Simulation summary

## I-42d CuGaSe2 (101) covered by F-43m InP (110)
r2SCAN+rVV10 results
ideal work of separation (W_sep): 0.645 J/m^2
d_min (film–substrate): 2.29 Å
dipole-induced potential shift at the interface: -0.313 eV

## Pm-3m TmIn3 (111) covered by Fm-3m ThN (111)
r2SCAN+rVV10 results
ideal work of separation (W_sep): 2.24 J/m^2
d_min (film–substrate): 3.22 Å
contact potential difference: -0.415 eV

## Fm-3m Ag(111) on Fm-3m K2O(111)
r2SCAN+rVV10 with HSE06 band edges results
remark: this method failed a lab check: a barrier's change between two metals on one substrate
φ_Bn: 2.55 eV
φ_Bp: 0.666 eV

## SrCu2S2(100) surface (#141)
r²SCAN results
surface energy: 0.4 J/m^2

## R32 Ga7Te10 (01-12) covered by Pm-3m HfRu (110)
r2SCAN+rVV10 results
remark: this method failed a lab check: work of separation
ideal work of separation (W_sep): 2.09 J/m^2

## Cmce P (010) covered by Pnma Bi2S3 (100)
r2SCAN+rVV10 results
ideal work of separation (W_sep): 0.267 J/m^2
d_min (film–substrate): 3.05 Å
dipole-induced potential shift at the interface: -0.0336 eV

## SrCd2Ga2 (#139)
r²SCAN results
enthalpy of formation: -0.4 eV/atom

## Fm-3m LaSe(100) on Fm-3m PbS(100)
r2SCAN+rVV10 results
remark: this method failed a lab check: work of separation
ideal work of separation (W_sep): 1.06 J/m^2